DFT results

We ran LAK on r²SCAN geometries on MgZnO2 (Pmc21) with Ce on 6.25% of the Zn sites (1.3×10²¹ cm⁻³) (ordered alloy, periodic array of neutral dopants, at the undoped r2SCAN lattice, no spin-orbit coupling) (remark: the same calculation in HSE06 missed its lab check) and found that its E_F − E_VBM is 3.953 eV, its upward shift of the absorption onset energy is 1.110 eV, its electron effective mass from the plasma frequency is 0.553 m₀ and its ħω_p is 1.82 eV.